Computed values

* CuSc3Te2Zr3 (P-62m, No. 189): DFT-r2SCAN calculated band-gap energy (incl. SOC) 0.00 eV
* Pt2GaSb (P-6m2): DFT-r2SCAN CIELAB lightness L* 79, a* value 1, yellowness (b*) 0.00, C* 1
* BaGa4Pd (Pmma, No. 51): DFT-r2SCAN unscreened plasma energy of the conduction electrons 4.45 eV, lowest bare plasma energy over all polarisations 3.91 eV, lowest bulk plasmon energy 12.12 eV, plasmonic figure of merit −ε′/ε″ at 633 nm 0.08, solar absorptance at zero transmittance 39 %, daylight transmission at 10 nm thickness 19 %
* CaIr5Zn7 (Imm2, No. 44): DFT-r2SCAN CIELAB lightness L* 80, a* value -2, yellowness (b*) 5, C* 5
* Li4NdSe8Tm3 (R-3m, No. 166): DFT-r2SCAN formation energy per atom -1.94 eV/atom
* PdAlCr4S8 (I-4m2): DFT-r2SCAN magnetic moment per atom 0.00 Bohr magnetons per atom
* Ag3AuTe2 (Ibam): r2SCAN+rVV10 DOS(E_F) 0.098 per eV per atom
* IrSb2 (Pnnm): DFT-r2SCAN volume 22.7 Å^3/atom
* AgCu2F5 (Cmcm, No. 63): DFT-HSE06 calculated E_gap 3.14 eV
* GeSb4Th5 (I4/m, No. 87): r2SCAN+rVV10 d_NN(Th–Ge) 3.00 angstrom, d_NN(Th–Sb) 3.16 angstrom
* Cl8InPaTl2 (P2/m, No. 10): DFT-HSE06 calculated E_gap 1.97 eV
* NiSiY (Pnma, No. 62): DFT-r2SCAN product of resistivity and electron mean free path along the least favourable axis 24.8 ×10⁻¹⁶ Ω m²
* AgPt2F11 (I4/mcm): DFT-r2SCAN d_NN(Pt–F) 1.85 angstrom, d_NN(Ag–F) 2.45 angstrom
* GaLa4Pt (P2_1/m, No. 11): DFT-r2SCAN product of resistivity and electron mean free path along the least favourable axis 32.1 ×10⁻¹⁶ Ω m², spin polarisation of the current -2 %
* ZrTa(PO4)3 (R3c): r2SCAN + spin-orbit coupling r2SCAN gap with SOC 4.25 eV
* Tl2Ba2CuO6 (I4/mmm): r2SCAN+U Cu-site μ_spin magnitude (incl. SOC) 0.56 μB